Calculated properties

Crystal	Space group	System	Method	Remark	Formation energy per atom [eV per atom]	lab value
CaAl2C2	P2/m	-	DFT (PBE)	-	0.15	-
Sc2O3 (scandium sesquioxide)	R3m	-	SevenNet-l3i5+D3(BJ) (machine-learned potential)	-	-3.49	Sc2O3 (cubic, Ia-3): formation enthalpy = -1908 kJ/mol (298 K)
HfZrTi2O8	I-4m2	-	DFT (PBE)	-	-3.21	-
IrPdGe	P4/nmm	-	RPBE	doubtful: it includes the strain energy of another functional's geometry	-0.14	-
HfZrSe2Te2	P2/m	sheet, 1 layer	SevenNet-0 (machine-learned potential)	doubtful: it includes the strain energy of another functional's geometry	-1.09	-
ordered SnSe0.5S1.5	R-3m	-	DFT (PBE)	-	-0.37	-
Bi2Sb2SeTe5	C2/m	-	r²SCAN+rVV10	doubtful: it includes the strain energy of another functional's geometry	-0.23	-
Mn3CoIr2Ge6	Cmmm	-	DFT (PBEsol)	-	-0.14	-